First-principles data

formula & symmetry & theory & result \\
\hline
orthorhombic cesium nickel arsenide CsNi4As2 & Cmmm & r²SCAN & volume 18.5 Å3/atom \\
monoclinic VO2(IO3) & Pc & r2SCAN+D4 & net magnetic moment μ 0.00 Bohr magnetons per atom \\
triclinic S6O17 & P1 & r²SCAN & G-modulus 6 GPa; Young's modulus 14 GPa \\
monoclinic lanthanum nickel antimonide La11Ni8Sb11 & C2 & r2SCAN+rVV10 & bulk modulus B_0 77 GPa \\